Calculated properties

Compound, Space group, Case, Method, Remark, Result, measured
ordered Ga0.8Al0.2Sb, "Cm, No. 8", "neutral Sb-on-Ga antisite (SbGa) (site 3 of 4), calculated in a cell of 30 atoms", PBEsol+D3, doubtful, M_tot per cell 0.444 Bohr magnetons; maximum local spin moment 0.079 Bohr magnetons, -
jacutingaite (Pt2HgSe3), -, "Ga-for-Pt substitution (GaPt) (4-fold site), 1/12 substitution", r2SCAN meta-GGA, -, average DOS within approximately ±0.4 eV of the Fermi level 0.182 states/eV per atom, -
calcium carbide (CaC2), "I4/mmm, No. 139", "(001) face, film thickness 6.3 Å", DFT (PBEsol), -, EA 3.81 eV, -
CrGaS2Br2, "Pmm2, No. 25", -, DFT (PBE), doubtful, reciprocal of the direction-averaged inverse hole effective mass 6.124 mₑ, -
Ge3Sn2SiN8, R-3m, "neutral N vacancy (next to 2 Ge, 1 Si and 1 Sn), 28-atom cell", DFT (PBE), -, mean outward displacement of first-shell atoms from the defect site 0.020 Å; largest displacement of a host atom 0.238 Å, -
tantalum oxide (Ta2O5), "Pmmn, No. 59", "(010) face, film thickness 6.6 Å", DFT (PBEsol), -, EA 3.86 eV, Ta2O5 (phase not stated): electron affinity = 3.3 eV
titanium vanadium oxide (TiVO4), "I-4m2, No. 119", "(100) face, film thickness 7.5 Å", r2SCAN meta-GGA, -, ionization potential 4.80 eV, -
ordered K2NaAlAs0.5P1.5, "Cm, No. 8", -, PET-OMat-S (machine-learned potential), -, E_f -0.57 eV per atom, -
BiSbSeTe2, -, "neutral Te vacancy (VTe) (next to 2 Bi and 1 Sb) in a sheet, calculated in a cell of 20 atoms", HSE06 hybrid DFT, -, calculated largest gap near EF 0.860 eV; calculated HOMO-LUMO energy gap ΔEHL 0.860 eV, -
scandium niobium vanadium boride (ScNb2VB4), "Amm2, No. 38", "(010) face, film thickness 6.6 Å", RPBE, -, average DOS within approximately ±0.2 eV of the Fermi level 0.702 states/eV per atom, -
wurtzite GaP, -, "(11-20) face, film thickness 7.7 Å", SevenNet-l3i5 (machine-learned potential), -, surface energy 0.63 J/m^2, "GaP (F-43m): surface energy = 2 J/m² (single crystal, (111) face, indentation bend fracture)"
tantalum niobium nitride (TaNb5N6), "Cm, No. 8", "Bi-for-Nb substitution (BiNb) (site 1 of 5), 1/15 substitution", r2SCAN meta-GGA, -, lattice parameter a 12.40 Å; b lattice parameter 2.991 Å; lattice parameter c 7.659 Å; average distance from the dopant site to its 6 nearest neighbors 2.418 Å; volume change per atom 2.568 %, -